DFT results

formula & symmetry & case & method & remark & ionization potential (IP) [eV] \\
\hline
Zr₃N₄ (zirconium(IV) nitride) & R3̄m & (112̄0) facet, 5.1 Å film & HISS & - & 3.89 \\
GaAl₂N₃ (100) surface & I4̄m2 & 9.4 Å film & r²SCAN+D3(BJ) & - & 5.86 \\
Sb₂OS₂ (antimony oxysulfide) & Cmc2₁ & (100) facet, 7.7 Å film & TASK & doubtful: the cells may differ in a second way, such as a distortion that only some of them made, so their differences needn't come from the stated change & 5.33 \\
MgCd2SSe2 & Imm2 & (010) surface, 12.6 Å film & vdW-DF & - & 6.11 \\
YHOSe (100) surface & P2₁/m & 10.3 Å film & PBEsol & - & 5.25 \\
HgZn2SSe2 & Imm2 & (010) surface, 6.1 Å film & HISS & - & 6.19 \\
Pb₂Ti₃O₈ (110) surface & C2/m & 16.0 Å film & PBEsol & - & 5.21 \\
MgInBi (110) surface & F4̄3m & 5.0 Å film & HSEsol & - & 3.74 \\
Rb3AuSn4 & Pmmn & (100) surface, 10.6 Å film & HSE06 & - & 3.16 \\
BaVAs₂O₈ (100) surface & C2/m & 8.2 Å film & HSE12s & doubtful: this k-mesh is coarse for a metal & 7.69 \\
SnGeS₂Se₂ & P2₁/m & freestanding sheet, 3 layers & rVV10 & doubtful & 6.34 \\
ordered In₀.₆Ga₀.₄P (100) surface & C2 & 13.5 Å film & r2SCAN & - & 4.77 \\